First-principles data

N vacancy near the interface of Si$_{3}$N$_{4}$ on polar Al$_{0.25}$Ga$_{0.75}$N surfaces, 1.4 Å into the Al0.25Ga0.75N from interface 1, the metal face, (0001), of Al0.25Ga0.75N against Si3N4, at a site bonded to 4 Ga by r²SCAN (remark: one site in one model; a metastable level in HSE06; the same calculation in HSE06 missed its lab check) -> thermodynamic charge transition level ε(+3/+2) referenced to the Al$_{0.25}$Ga$_{0.75}$N valence band maximum 0.14 eV, thermodynamic charge transition level ε(+2/+1) referenced to the Al$_{0.25}$Ga$_{0.75}$N valence band maximum 0.04 eV
N-on-O substitution close to the Al$_{2}$O$_{3}$/Al$_{0.25}$Ga$_{0.75}$N(0001) heterointerface, 4.7 Å into the amorphous Al2O3 from interface 1, the Ga face, (0001), of Al0.25Ga0.75N against Al2O3, at a site bonded to 3 Al by r²SCAN (remark: one site in one model; the same calculation in HSE06 missed its lab check) -> thermodynamic charge transition level ε(0/-1) referenced to the Al$_{0.25}$Ga$_{0.75}$N valence band maximum 0.83 eV
near-interface V_Ga for SiO$_{2}$ on polar-face Al$_{0.25}$Ga$_{0.75}$N, 3.9 Å into the Al0.25Ga0.75N from interface 2, the N face, (000-1), of Al0.25Ga0.75N against SiO2, at a site bonded to 4 N by HSE06 (remark: one site in one model; the defect moves or rebonds away from this site; includes a wider rearrangement of the stack; not converged with the cell's size; this method missed its lab check) -> thermodynamic charge transition level ε(+4/+3) referenced to the Al$_{0.25}$Ga$_{0.75}$N valence band maximum 0.12 eV, energy from the +4/+3 defect transition level up to the Al$_{0.25}$Ga$_{0.75}$N CBM 3.60 eV, E(+4/+3) − E$_{V}$, with E$_{V}$ of amorphous SiO$_{2}$ 1.05 eV, E$_{C}$ − E$_{t}$ (+4/+3, a-SiO$_{2}$) 6.42 eV